Calculated properties

Calculations on a missing Se atom (V$_\text{Se}$) in defect chalcopyrite HgAl$_{2}$Se$_{4}$ with HSE yield a (2+/0) defect level above the top of the valence band of 1.23 eV, a (2+/0) defect level below the bottom of the conduction band of 1.18 eV, a (0/-) defect level above the top of the valence band of 2.23 eV and a (0/-) defect level below the bottom of the conduction band of 0.18 eV. Calculations on Mo on Zn's site in Zn3Mo2O9 (space group P21/m) (site 2e at 0.35 0.25 0.2) with r²SCAN with HSE06 band edges (remark: further charges may be stable) yield a zero-phonon line for hole capture in charge state +1 of 2.35 eV, a lattice relaxation energy for hole capture by the +1 charge state of 1.00 eV, an average vibrational quantum for hole capture by a center of charge +1 of 71 meV, a S (Huang–Rhys, lower bound) for h⁺ capture at q = +1 of 14.1, a classical activation barrier to radiationless hole capture at a centre of charge +1 of 0.46 eV and a luminescence band maximum for radiative capture of a hole by the defect with charge +1 of 1.35 eV. With r²SCAN with HSE06 band edges, we obtain for interstitial H in dolomite CaMg(CO3)2 (space group R-3) (remark: further charges may be stable) a (+/-) defect level above the top of the valence band of 3.57 eV and a (+/-) defect level below the bottom of the conduction band of 3.64 eV. With r²SCAN, we obtain for the CaGa$_{2}$(10-12) surface (space group P6$_{3}$/mmc, No. 194) (Ga termination above Ga and 2 Ca) a mean in-plane tensile surface stress of 0.6 N/m. Calculations on a random alloy of SrRh0.5Ir1.5 (space group Fd-3m) with r²SCAN yield an average volume per atom of 19 Å3/atom. With r²SCAN+U, we obtain for the HfVO$_{4}$(010) surface (space group C2/m, No. 12) (HfVO$_{4}$ termination above HfVO$_{4}$) an outward relaxation of surface Hf atoms relative to the slab center of -0.05 Å and an outward relaxation of surface V atoms relative to the slab center of -0.12 Å. With r²SCAN, we obtain for the magnesium dinitrate(100) surface (space group Pa-3, No. 205) (a half layer of Mg termination above O, from the bulk band edges) an E$_{vac}$ − E$_{CBM}$ of 4.0 eV. Calculations on Y on the Al site (Y$_\text{Al}$) in yttrium aluminum garnet (Y$_{3}$Al$_{5}$O$_{12}$) (site 16a at 0 0 0, in the growth that favours it most) with r²SCAN with HSE06 band edges yield a defect formation energy at the valence band maximum (q = 0) of 1.11 eV. With r²SCAN with HSE06 band edges, we obtain for Cr on the Li site (Cr$_\text{Li}$) in lithium metagermanate (space group Cmc2$_{1}$, No. 36) (in the growth that favours it most) (remark: further charges may be stable) a formation energy ΔE$_{f}$ with the Fermi level at the center of the bandgap of 1.29 eV. Calculations on C$_{7}$H$_{11}$MnN$_{2}$O$_{4}$P (space group P2$_{1}$, No. 4) with HSE yield a calculated energy band gap of an isolated layer of 2.87 eV. With r²SCAN with HSE06 band edges, we obtain for H at an interstitial site (H$_\text{i}$) in Na$_{5}$Nd$_{4}$Si$_{4}$O$_{16}$F (space group I-4, No. 82) (in the growth that favours it most) a defect formation energy at the valence band maximum (q = +1) of -1.82 eV, a defect formation energy at the valence band maximum (q = 0) of 3.10 eV and a defect formation energy at the valence band maximum (q = -1) of 6.51 eV. With r²SCAN, we obtain for the TmCr$_{4}$Al$_{8}$(110) surface (space group I4/mmm, No. 139) (2 Cr termination above 2 Al) a work function φ of 4.1 eV. With r²SCAN with HSE06 band edges, we obtain for F on O's site in La2W2O9 (space group P-1) (site 2i at 0.23 0.82 0.09) (remark: further charges may be stable) a zero-phonon line for hole capture in charge state 0 of 3.57 eV, a lattice relaxation energy for hole capture by the 0 charge state of 1.04 eV, an average vibrational quantum for hole capture by a center of charge 0 of 71 meV, a S (Huang–Rhys, lower bound) for h⁺ capture at q = 0 of 14.6, a classical activation barrier to radiationless hole capture at a centre of charge 0 of 1.55 eV and a luminescence band maximum for radiative capture of a hole by the defect with charge 0 of 2.53 eV. With r²SCAN, we obtain for the Mn$_{3}$Al$_{2}$B$_{2}$(001) surface (space group Cmmm, No. 65) (a half layer of Mn termination above Al$_{2}$B$_{2}$) a work function φ of 3.7 eV. Calculations on Mg on the Cu site (Mg$_\text{Cu}$) in AgCu$_{2}$PS$_{4}$ (space group I-42m, No. 121) with DD-RSH-CAM yield a (+/-) defect level above the top of the valence band of 2.33 eV and a (+/-) defect level below the bottom of the conduction band of 0.61 eV. Calculations on K on the Ba site (K$_\text{Ba}$) in Ba$_{2}$MgC$_{6}$O$_{6}$N$_{6}$ (space group R-3, No. 148) (in equilibrium with the phases into which the crystal would decompose) with r²SCAN with HSE06 band edges (remark: further charges may be stable) yield a defect formation energy at the valence band maximum (q = 0) of 2.41 eV and a defect formation energy at the valence band maximum (q = -1) of 3.67 eV.